Simulation summary

single vanadium adatom on the chlorine-terminated (111) surface of silicon (one chlorine atom per top-layer atom) by PBEsol (remark: the same calculation in r2SCAN+rVV10 missed its lab check on metal adatoms; the adatom is metastable, as it's lower once it enters or rearranges the surface) => atomic adsorption energy with respect to the isolated atom (negative means binding) -3.972 eV
single Au adatom on diamond(111) with one H on each top C atom by r2SCAN+rVV10 (remark: this method missed its lab check on metal adatoms) => atomic adsorption energy with respect to the isolated atom (negative means binding) -0.678 eV